First-principles data

According to DFT-HSE06, Mn4NiC2As (space group P-6m2) (-0.8% biaxial strain in the (11-20) plane) has a near-Fermi-level density of states (DOS, window half-width ≈ 0.2 eV) of 0.324 states/eV per atom, a degree of spin polarisation around E$_F$ of -35.88 % and a maximum atom-resolved spin moment of 2.807 μ_B.